DFT results

DFT (r2SCAN) run on AlAs (space group F-43m), Fe on Al's site at the Al core of the 30° Shockley partial, Burgers vector 1/6⟨112⟩, line along ⟨110⟩, glide plane (111), core structure: glide set, with its core atoms paired along the line, one defect per 16.1 Å of line (remark: this method missed its lab check in Si; includes the potential of a charged line, which depends on the cell) finished: binding energy to the dislocation (positive if they attract, Fermi level 0.69 eV above the valence band) = 0.79 eV, binding energy to the dislocation (positive if they attract, Fermi level 1.4 eV above the valence band) = 0.10 eV
DFT (r2SCAN) run on InP (space group F-43m), Be on In's site at the In core of the perfect 60° dislocation, Burgers vector 1/2⟨110⟩, line along ⟨110⟩, glide plane (111), core structure: glide set, with a 5/7 ring and a single period, one defect per 16.7 Å of line (remark: this method missed its lab check in Si; includes the potential of a charged line, which depends on the cell) finished: binding energy to the dislocation (positive if they attract, Fermi level 0.22 eV above the valence band) = 0.61 eV, binding energy to the dislocation (positive if they attract, Fermi level 0.89 eV above the valence band) = 0.50 eV
HSE06 on r2SCAN geometries run on Si (space group Fd-3m, no. 227), Cd substituting for Si at the Lomer dislocation, Burgers vector 1/2⟨110⟩, line along ⟨110⟩, glide plane (001), core structure: 5/7 ring, one defect per 15.4 Å of line (remark: the same calculation in r2SCAN missed its lab check; the crystal between the cell's cores is strongly sheared) finished: binding energy to the dislocation (positive if they attract, charge -1) = 1.84 eV, binding energy to the dislocation (positive if they attract, charge -2) = 1.98 eV
DFT (r2SCAN) run on ZnO (space group P63mc, no. 186), O-site N at a full basal ⟨a⟩ screw dislocation, Burgers vector 1/3⟨11-20⟩, line along ⟨11-20⟩, core structure: shuffle set, in the middle of a six-membered ring, one defect per 12.9 Å of line (remark: this method missed its lab check in Si) finished: binding energy to the dislocation (positive if they attract, charge 0) = 0.46 eV, binding energy to the dislocation (positive if they attract, charge -1) = 0.14 eV
RPBE on PBEsol geometries run on Ta (space group Im-3m, no. 229), substitutional Co on the Ta site at the 1/2⟨111⟩ 71° mixed dislocation, 1/2⟨111⟩(110) slip system, dislocation line along ⟨111⟩, one defect every 8.5 Å along the dislocation (remark: the same calculation in r2SCAN missed its lab check) finished: binding energy to the dislocation (positive if they attract) = 0.95 eV
r2SCAN on PBEsol geometries run on Pt (space group Fm-3m), Si on Pt's site at the 1/2⟨110⟩ 60° dislocation, Burgers vector 1/2⟨110⟩, line along ⟨110⟩, glide plane (111), one defect per 8.3 Å of line (remark: this method missed its lab check in other metals) finished: binding energy to the dislocation (positive if they attract) = 1.07 eV
r2SCAN on PBEsol geometries run on W (space group Im-3m, no. 229), substitutional Ta on the W site at the 1/2⟨111⟩ 71° mixed dislocation, 1/2⟨111⟩(110) slip system, dislocation line along ⟨111⟩, one defect every 8.2 Å along the dislocation (remark: this method missed its lab check) finished: binding energy to the dislocation (positive if they attract) = 0.27 eV
HSE06 on r2SCAN geometries run on SiC (space group F-43m), In on Si's site at the C core of the Lomer edge dislocation, Burgers vector 1/2⟨110⟩, line along ⟨110⟩, glide plane (001), core structure: 5/7 ring, one defect per 12.3 Å of line (remark: the same calculation in r2SCAN missed its lab check in Si; the crystal between the cell's cores is strongly sheared) finished: binding energy to the dislocation (positive if they attract, Fermi level 0.34 eV above the valence band) = 2.46 eV, binding energy to the dislocation (positive if they attract, Fermi level 2.18 eV above the valence band) = 2.59 eV
HSE06 on r2SCAN geometries run on AlN (space group P63mc, no. 186), N-site H at an a-type TED, Burgers vector 1/3⟨11-20⟩, line along [0001], glide plane (1-100), core structure: 4 ring, one defect per 10.0 Å of line (remark: the same calculation in r2SCAN missed its lab check in Si; the clean core has a lower form, which was corrected for; the core shifts or is rebuilt, so it depends on the defects' spacing) finished: binding energy to the dislocation (positive if they attract, Fermi level at mid-gap, charge 0 at the core and +2 in the bulk) = 3.36 eV, binding energy to the dislocation (positive if they attract, charge +2) = 3.28 eV, binding energy to the dislocation (positive if they attract, charge 0) = 4.07 eV, binding energy to the dislocation (positive if they attract, charge -1) = 5.74 eV, binding energy to the dislocation (positive if they attract, charge -2) = 7.30 eV
r2SCAN on PBEsol geometries run on Mo (space group Im-3m), V on Mo's site at the ⟨100⟩ edge dislocation, Burgers vector ⟨100⟩, line along ⟨011⟩, glide plane (011), one defect per 8.9 Å of line (remark: this method missed its lab check in other metals) finished: binding energy to the dislocation (positive if they attract) = 0.45 eV
HSE06 on r2SCAN geometries run on GaAs (space group F-43m, no. 216), Sb substituting for As at the Ga core of a 90° Shockley partial, Burgers vector 1/6⟨112⟩, line along ⟨110⟩, glide plane (111), core structure: glide set, with the double-period reconstruction, one defect per 16.0 Å of line (remark: the same calculation in r2SCAN missed its lab check in Si) finished: binding energy to the dislocation (positive if they attract, charge 0) = 0.41 eV
HSE06 on r2SCAN geometries run on GaN (space group P63mc, no. 186), Sc substituting for Ga at a mixed (a+c) threading dislocation, b = 1/3⟨11-23⟩, line direction [0001], slip plane (1-100), lowest-energy core found, one defect every 10.4 Å along the line (remark: the same calculation in r2SCAN missed its lab check in Si; may not be converged with the cell's size) finished: binding energy to the dislocation (positive if they attract, charge 0) = 1.30 eV
HSE06 on r2SCAN geometries run on C (space group Fd-3m), interstitial He at the 30° Shockley partial, Burgers vector 1/6⟨112⟩, line along ⟨110⟩, glide plane (111), core structure: glide set, with its core atoms paired along the line, one defect per 10.1 Å of line (remark: the same calculation in r2SCAN missed its lab check in Si) finished: binding energy to the dislocation (positive if they attract, charge 0) = 3.41 eV
HSE06 on r2SCAN geometries run on GaSb (space group F-43m, no. 216), Mg substituting for Ga at the Sb core of a 90° Shockley partial, Burgers vector 1/6⟨112⟩, line along ⟨110⟩, glide plane (111), core structure: glide set, with the double-period reconstruction, one defect per 17.3 Å of line (remark: the same calculation in r2SCAN missed its lab check in Si; includes the potential of a charged line, which depends on the cell; an electronic state is unsure) finished: binding energy to the dislocation (positive if they attract, Fermi level 0.1 eV above the valence band) = 0.64 eV, binding energy to the dislocation (positive if they attract, Fermi level 0.58 eV above the valence band) = 0.64 eV
DFT (r2SCAN) run on BAs (space group F-43m, no. 216), In substituting for B at the As core of a 30° Shockley partial, Burgers vector 1/6⟨112⟩, line along ⟨110⟩, glide plane (111), core structure: glide set, with its core atoms paired along the line, one defect per 13.5 Å of line (remark: this method missed its lab check in Si) finished: binding energy to the dislocation (positive if they attract, Fermi level 0.11 eV above the valence band) = 1.28 eV, binding energy to the dislocation (positive if they attract, Fermi level 0.7 eV above the valence band) = 1.28 eV
DFT (r2SCAN) run on CdTe (space group F-43m, no. 216), In substituting for Cd at the Te core of a 30° Shockley partial, dislocation with b = 1/6⟨112⟩ and u = ⟨110⟩ on the (111) slip plane, lowest-energy core found, one defect per 18.5 Å of dislocation (remark: this method missed its lab check in Si; includes the potential of a charged line, which depends on the cell) finished: binding energy to the dislocation (positive if they attract, charge +1) = 0.49 eV